First-principles data

Within r2SCAN+SOC, hexagonal Ti3C2Si (space group P63/mmc) is found to have a D(E) averaged from about 0.4 eV below to about 0.4 eV above E_F of 0.303 states/eV per atom.

orthorhombic Hf3Nb3Pd2 (space group Immm) was studied in DFT (LDA), where its D(E) averaged from about 0.4 eV below to about 0.4 eV above E_F equals 0.907 states/eV per atom.

nine-layer rhombohedral BaRuO3 (under uniaxial strain of -3.6% in the [11-20] direction) was studied in DFT (LDA) (remark: doubtful: the average over energy may be far from the value at the Fermi level itself, and can even change the other way), where its D(E) averaged from about 0.4 eV below to about 0.4 eV above E_F equals 0.560 states/eV per atom.

Within r2SCAN+rVV10, trigonal Nb3SnS8 (space group P-3m1) is found to have a D(E) averaged from about 0.4 eV below to about 0.4 eV above E_F of 0.449 states/eV per atom.